Computed values

- RbRh(SO4)2 [C2/m]: DFT (r2SCAN) formation energy -1.49 eV/atom
- Pd4PtIn5 [P4/mmm]: DFT (r2SCAN) formation energy -0.55 eV/atom
- Hf3CoTe [P21/m]: DFT (r2SCAN) formation energy -0.40 eV/atom
- RbBa2Cr2F11 [I4/mmm]: r2SCAN+U formation energy -3.55 eV/atom